First-principles data

DFT-r2SCAN predicts that the γ-line for a rigid shift of 1/2[1-10] on the (110) plane of boron nitride in F-43m (remark: not checked against measurements; the true top may lie between two points) has a unstable stacking fault energy (also relaxed sideways) of 5834 mJ/m² and a fraction of the slip at the energy's maximum (also relaxed sideways) of 0.5.